A freestanding NW (wire axis ∥ [110], D = 0.63 nm) of nickel disilicide (NiSi2) [Fm-3m] (9 atoms per unit cell, composition Ni3Si6, T = 300 K, transport along the wire axis) was studied in RPBE on rescaled r2SCAN geometries (remark: not checked against measurements), where its ballistic-limit conductance (chemical potential shift Δμ = -0.2 eV) equals 5.61 G₀, its ballistic-limit conductance (chemical potential shift Δμ = -0.1 eV) equals 4.98 G₀, its ballistic-limit conductance (chemical potential shift Δμ = +0.1 eV) equals 4.42 G₀ and its ballistic-limit conductance (chemical potential shift Δμ = +0.2 eV) equals 4.69 G₀.
Within PBEsol on rescaled r2SCAN geometries, a freestanding NW (wire axis ∥ [2-1-10], D = 0.46 nm) of vanadium disilicide (VSi2) [P6_222] (6 atoms per unit cell, composition V2Si4, T = 300 K, transport along the wire axis) (remark: not checked against measurements; its moments gain little, and may vanish with more k-points; gapped, so only thermal carriers conduct and the value is very unsure) is found to have a conductance in the ballistic limit of 0.0904 G₀, a conductance per unit cross-section in the ballistic limit of 0.0424 ×10¹⁵ S/m², a per-area ballistic conductance ratio (G/A)/(G/A)_bulk of 0.0986 and a σ/σ_bulk (same constant τ) of 0.0800.
Within PBEsol on rescaled r2SCAN geometries, a free-standing 0.49 nm diameter [100] nanowire of TaP [I41md] (4 atoms per repeat, as Ta2P2, 300 K, current along the wire) (remark: not checked against measurements; gapped, so only thermal carriers conduct and the value is very unsure) is found to have a conductance in the ballistic limit of 0.665 G₀, a conductance per unit cross-section in the ballistic limit of 0.275 ×10¹⁵ S/m², a per-area ballistic conductance ratio (G/A)/(G/A)_bulk of 5.40 and a σ/σ_bulk (same constant τ) of 1.78.
Within DFT-r2SCAN, a freestanding NW (wire axis ∥ [111], D = 1.31 nm) of scandium trialuminide (Al3Sc) [Pm-3m] (56 atoms per unit cell, composition Al42Sc14, T = 300 K, transport along the wire axis) (remark: not checked against measurements) is found to have a ballistic-limit conductance (chemical potential shift Δμ = -0.2 eV) of 4.24 G₀, a ballistic-limit conductance (chemical potential shift Δμ = -0.1 eV) of 4.37 G₀, a ballistic-limit conductance (chemical potential shift Δμ = +0.1 eV) of 2.99 G₀ and a ballistic-limit conductance (chemical potential shift Δμ = +0.2 eV) of 2.07 G₀.
A free-standing 0.45 nm diameter [100] nanowire of TiAl [P4/mmm] (indices of the four-atom cell, 4 atoms per repeat, as Al2Ti2, 300 K, current along the wire) was studied in DFT-r2SCAN (remark: not checked against measurements; magnetic here, unlike the bulk, perhaps spuriously), where its conductance in the ballistic limit equals 1.19 G₀, its conductance per unit cross-section in the ballistic limit equals 0.569 ×10¹⁵ S/m², its per-area ballistic conductance ratio (G/A)/(G/A)_bulk equals 0.667, its σ/σ_bulk (same constant τ) equals 0.404 and its relative contribution of the majority spin channel to the total ballistic conductance equals 0.0 %.
Within RPBE on rescaled PBEsol geometries, a free-standing 1.05 nm diameter [0001] nanowire of Co [P63/mmc] (33 atoms per repeat, 300 K, current along the wire) (remark: not checked against measurements; a lower magnetic state may have been missed; the k-mesh may miscount a channel) is found to have a ballistic-limit conductance (chemical potential shift Δμ = -0.2 eV) of 8.68 G₀, a ballistic-limit conductance (chemical potential shift Δμ = -0.1 eV) of 9.34 G₀, a ballistic-limit conductance (chemical potential shift Δμ = +0.1 eV) of 10.3 G₀ and a ballistic-limit conductance (chemical potential shift Δμ = +0.2 eV) of 10.3 G₀.
Within RPBE on rescaled r2SCAN geometries, a freestanding NW (wire axis ∥ [110], D = 0.61 nm) of niobium monoarsenide (NbAs) [I4_1md] (8 atoms per unit cell, composition Nb4As4, T = 300 K, transport along the wire axis) (remark: not checked against measurements; partly reconstructed from the ideal cut) is found to have a ballistic-limit conductance (chemical potential shift Δμ = -0.2 eV) of 3.03 G₀, a ballistic-limit conductance (chemical potential shift Δμ = -0.1 eV) of 3.00 G₀, a ballistic-limit conductance (chemical potential shift Δμ = +0.1 eV) of 3.00 G₀ and a ballistic-limit conductance (chemical potential shift Δμ = +0.2 eV) of 3.00 G₀.
Within PBEsol + non-self-consistent spin-orbit coupling on rescaled r2SCAN geometries, a freestanding NW (wire axis ∥ [110], D = 1.53 nm) of Al1 Ir1 [Pm-3m] (58 atoms per unit cell, composition Al29Ir29, T = 300 K, transport along the wire axis) (remark: not checked against measurements; functionals differ widely on its moments; its moments gain little, and may vanish with more k-points; the k-mesh may miscount a channel) is found to have a conductance in the ballistic limit of 9.25 G₀, a conductance per unit cross-section in the ballistic limit of 0.391 ×10¹⁵ S/m², a per-area ballistic conductance ratio (G/A)/(G/A)_bulk of 1.28 and a σ/σ_bulk (same constant τ) of 0.488.